First-principles data

Crystal	Symmetry	Case	Functional	Remark	Result
GeSiO4	C2	-	PBEsol	doubtful	mean distance to the nearest neighbour 1.674 Å
HfTi4N5	R-3m	-0.75% [11-20] uniaxial strain	SevenNet-l3i5 (machine-learned potential)	-	energy relative to the unstrained cell 0.572 meV/atom; uniaxial stress, positive in tension -2.442 GPa
HfZrTi2Si2Ge2	Pm	-1% biaxial strain in the (100) plane	r²SCAN	-	volume 16.4 Å³ per atom
TaFe2B4	Immm	-	PET-OMat-S (machine-learned potential)	-	volume 8.6 Å³ per atom